We ran DFT-r2SCAN on ZnBeSi2N4 (space group I-4) and found that its crystallographic density D_x is 4.18 g/cm^3, its energy above the lowest-energy combination of other phases is 51 meV per atom and its cohesive energy per atom is 5.35 eV/atom. When delafossite-type copper tantalum nitride is calculated with DFT-r2SCAN, the crystallographic density D_x is 9.14 g/cm^3, the energy above the lowest-energy combination of other phases is 147 meV per atom and the cohesive energy per atom is 6.04 eV/atom.